Q: What does HSE06+D3(BJ) give for a neutral N interstitial in VTi3Te8 (R-3m) (supercell size: 24 atoms)?
A: The net spin magnetisation per cell is 3.261 Bohr magnetons and the maximum local spin moment is 1.897 Bohr magnetons.

Task: estimate the GGA-PBEsol result for P substituting for S (site 2 of 3) in MgS (P63mc) (1 in 24).
Answer: net spin magnetisation per cell 1 Bohr magnetons and maximum local spin moment 0.300 Bohr magnetons

Q: What does LDA give for a neutral H interstitial in AlSCl (P21/m) (supercell size: 48 atoms) (remark: doubtful)?
A: The net spin magnetisation per cell is 0.001 Bohr magnetons and the maximum local spin moment is 0.000 Bohr magnetons.

Q: What does GGA-PBEsol give for neutral Pt on the vanadium site in a sheet of V2PtTe6 (supercell size: 27 atoms) (remark: doubtful)?
A: The net spin magnetisation per cell is 0.000 Bohr magnetons.